Calculated properties

Q: What does r2SCAN give for Sc2CoCu in #123?
A: The spectral position of the reflectivity minimum is 400 nm and the R_min at the reflectivity dip is 38 %.

Q: What does r2SCAN give for Ti6Ge2Sb in #189?
A: The spectral position of the reflectivity minimum is 530 nm and the R_min at the reflectivity dip is 39 %.

Task: estimate the r2SCAN result for Y8AsP3Se4 in #166.
Answer: spectral position of the reflectivity minimum 650 nm and R_min at the reflectivity dip 8 %

Q: What does r2SCAN give for Ti2NiIrCu2Ga2 in #115?
A: The spectral position of the reflectivity minimum is 450 nm and the R_min at the reflectivity dip is 44 %.

Task: estimate the r2SCAN result for GdPdPtIn in #186.
Answer: spectral position of the reflectivity minimum 430 nm and R_min at the reflectivity dip 39 %

Q: What does r2SCAN give for Hf2Zr3Zn in P4/mmm?
A: The spectral position of the reflectivity minimum is 440 nm and the R_min at the reflectivity dip is 46 %.

Task: estimate the r2SCAN result for Ba3MgTe2O9 in #164.
Answer: spectral position of the reflectivity minimum 570 nm and R_min at the reflectivity dip 6 %

Task: estimate the r2SCAN result for Mg5NiCu4 in P4/mmm.
Answer: spectral position of the reflectivity minimum 660 nm and R_min at the reflectivity dip 70 %